First-principles data

## PdTeSe in P3m1, P_Se center, 16.7% P
DFT-LDA results
average DOS within approximately ±0.4 eV of the Fermi level: 0.432 states/eV per atom

## MgNiH3 in Pm-3m
DFT (PBE) results
average DOS within approximately ±0.4 eV of the Fermi level: 0.124 states/eV per atom

## ZrTi2N3 in P-3m1, Nb_Zr center, 25% Nb
rev-vdW-DF2 results
average DOS within approximately ±0.4 eV of the Fermi level: 0.411 states/eV per atom

## ordered W0.5Mo0.5N in P63/mmc, S_N center, 1 in 16
DFT (PBE) results
average DOS within approximately ±0.4 eV of the Fermi level: 0.456 states/eV per atom